Compound; Symmetry; System; Functional; Remark; Result
ZrIrCo4 intermetallic; F-43m, no. 216; -; GGA-PBEsol; -; "density of electronic states g(E) within roughly 0.4 eV on either side of the Fermi level 1.281 states/eV per atom; spin polarization near the Fermi level -56.71 %; maximum site-projected spin moment 1.495 μ_B"
MnGa3 intermetallic; Fmmm, no. 69; -; GGA-PBEsol; -; "density of electronic states g(E) within roughly 0.4 eV on either side of the Fermi level 0.451 states/eV per atom; spin polarization near the Fermi level 32.67 %; Hill shear modulus 36.07 GPa; VRH Young's modulus 97.36 GPa; maximum site-projected spin moment 2.115 μ_B; transverse acoustic velocity v_T in polycrystalline form 2.138 km/s"
titanium nickel sulfide (Ti3NiS6); R-3, no. 148; -; GGA-PBEsol; -; density of electronic states g(E) within roughly 0.4 eV on either side of the Fermi level 0.431 states/eV per atom
Mg5In6Ga intermetallic; Immm, no. 71; -; TM; -; density of electronic states g(E) within roughly 0.4 eV on either side of the Fermi level 0.399 states/eV per atom
ZrHg; P4/mmm; Ti substituting for Zr, 1 in 16; GGA-PBEsol; doubtful; "density of electronic states g(E) within roughly 0.4 eV on either side of the Fermi level 0.931 states/eV per atom; spin polarization near the Fermi level 0.19 %; net spin magnetic moment per cell 0.566 μ_B"
titanium tantalum oxide (TiTaO4); P2/c, no. 13; -; v2-sregTM; -; "density of electronic states g(E) within roughly 0.4 eV on either side of the Fermi level 0.326 states/eV per atom; spin polarization near the Fermi level 82.82 %; maximum site-projected spin moment 0.780 μ_B"
magnesium copper silicide (Mg7CuSi4); Cm, no. 8; dopant pair: middle; r²SCAN; -; density of electronic states g(E) within roughly 0.4 eV on either side of the Fermi level 0.261 states/eV per atom
ordered Zr0.75Ti0.25Se0.25Te1.75; P3m1, no. 156; Bi incorporated on the Te sublattice (site 6 of 7), site fraction 1/21; LDA; -; density of electronic states g(E) within roughly 0.4 eV on either side of the Fermi level 0.516 states/eV per atom
CoNiCu2 intermetallic; P3m1, no. 156; neutral Ni vacancy, supercell of 36 atoms; GGA-PBEsol; -; "density of electronic states g(E) within roughly 0.4 eV on either side of the Fermi level 0.868 states/eV per atom; spin polarization near the Fermi level -55.97 %; maximum site-projected spin moment 1.725 μ_B"
Au8In; I4/mmm; -; HSE; -; density of electronic states g(E) within roughly 0.4 eV on either side of the Fermi level 0.263 states/eV per atom
niobium titanium carbide (Nb2TiC3); C2/m, no. 12; neutral Ti-on-Nb antisite (site 2 of 3), supercell of 36 atoms; TM; -; density of electronic states g(E) within roughly 0.4 eV on either side of the Fermi level 0.332 states/eV per atom
Hf2ZrTi3N6; P3m1; -; HISS; -; density of electronic states g(E) within roughly 0.4 eV on either side of the Fermi level 0.220 states/eV per atom
CaMgLaPt2; F222; -; WC; -; density of electronic states g(E) within roughly 0.4 eV on either side of the Fermi level 0.552 states/eV per atom
yttrium iridium aluminum boride (Y2Ir6Al3B); P-6m2, no. 187; -; GGA-PBEsol; -; "density of electronic states g(E) within roughly 0.4 eV on either side of the Fermi level 0.503 states/eV per atom; highest Γ-point phonon frequency of the simulation cell 550.0 cm⁻¹"
SrPdAuGa2 intermetallic; Cmme, no. 67; neutral Au-on-Ga antisite (4-fold site), supercell of 30 atoms; GGA-PBEsol; -; density of electronic states g(E) within roughly 0.4 eV on either side of the Fermi level 0.495 states/eV per atom
CaZnIn intermetallic; Pnma, no. 62; Si incorporated on the In sublattice, site fraction 1/8; r²SCAN+D3(BJ); -; density of electronic states g(E) within roughly 0.4 eV on either side of the Fermi level 0.369 states/eV per atom
Ni8CuAg5 intermetallic; Amm2, no. 38; -; r²SCAN; -; "density of electronic states g(E) within roughly 0.4 eV on either side of the Fermi level 0.838 states/eV per atom; spin polarization near the Fermi level -66.27 %; maximum site-projected spin moment 0.747 μ_B; Ni4Cu3–Ni4Ag3 mixing energy (I4/mmm endmembers as reference) 25.57 meV per atom"
SrCo2GeP; I4mm, no. 107; neutral P-on-Co antisite, supercell of 25 atoms; HSE; -; density of electronic states g(E) within roughly 0.4 eV on either side of the Fermi level 0.303 states/eV per atom
Mg8PdAu2 intermetallic; Immm, no. 71; Zn incorporated on the Mg sublattice (next to 2 Au, 8 Mg and 2 Pd), site fraction 1/32; GGA-PBEsol; -; density of electronic states g(E) within roughly 0.4 eV on either side of the Fermi level 0.334 states/eV per atom
magnesium manganese hafnium selenide (MgMnHfSe4); Imma, no. 74; neutral Hf vacancy, supercell of 28 atoms; GGA-PBEsol; -; "density of electronic states g(E) within roughly 0.4 eV on either side of the Fermi level 0.396 states/eV per atom; net spin magnetic moment per cell 0.015 μ_B; maximum site-projected spin moment 3.625 μ_B"
Zr3N2S; P63/mmc; -; rMS-RPBEl; -; density of electronic states g(E) within roughly 0.4 eV on either side of the Fermi level 0.287 states/eV per atom
Pt3SSe2Te3; Cm; -; r²SCAN+rVV10; -; density of electronic states g(E) within roughly 0.4 eV on either side of the Fermi level 0.279 states/eV per atom
χ-WCo3; -; Ni incorporated on the Co sublattice, site fraction 1/18; GGA-PBEsol; -; "density of electronic states g(E) within roughly 0.4 eV on either side of the Fermi level 0.825 states/eV per atom; spin polarization near the Fermi level -5.43 %; net spin magnetic moment per cell 4.165 μ_B; maximum site-projected spin moment 0.343 μ_B"
tantalum gallium carbide (Ta5Ga2C3); R-3m, no. 166; Si incorporated on the Ga sublattice, site fraction 1/8; r²SCAN; -; density of electronic states g(E) within roughly 0.4 eV on either side of the Fermi level 0.273 states/eV per atom
Zr4CN; I41md; -; v2-sregTM; -; density of electronic states g(E) within roughly 0.4 eV on either side of the Fermi level 0.596 states/eV per atom
Zr2PdAl intermetallic; P4/mmm, no. 123; -; r²SCAN; -; density of electronic states g(E) within roughly 0.4 eV on either side of the Fermi level 0.722 states/eV per atom
CrMn2Ni intermetallic; Fm-3m, no. 225; -; GGA-PBEsol; doubtful; "density of electronic states g(E) within roughly 0.4 eV on either side of the Fermi level 1.101 states/eV per atom; spin polarization near the Fermi level -38.74 %; maximum site-projected spin moment 2.389 μ_B"
nickel silicide (Ni4Si); I4/m, no. 87; Zn incorporated on the Ni sublattice, doped with 25% zinc; WC; -; density of electronic states g(E) within roughly 0.4 eV on either side of the Fermi level 0.503 states/eV per atom
iridium germanide (IrGe4); P3_121, no. 152; Sc incorporated on the Ir sublattice, site fraction 1/6; rev-vdW-DF2; -; density of electronic states g(E) within roughly 0.4 eV on either side of the Fermi level 0.321 states/eV per atom
WMoS2Te2; P21/m; -; rVV10; -; density of electronic states g(E) within roughly 0.4 eV on either side of the Fermi level 0.344 states/eV per atom
CaLaRu2Sn2; P4mm; Bi substituting for Sn (site 2 of 2), 1 in 8; OFR2; -; density of electronic states g(E) within roughly 0.4 eV on either side of the Fermi level 0.591 states/eV per atom
TaPd7 intermetallic; C2/m, no. 12; -; GGA-PBEsol; -; density of electronic states g(E) within roughly 0.4 eV on either side of the Fermi level 0.629 states/eV per atom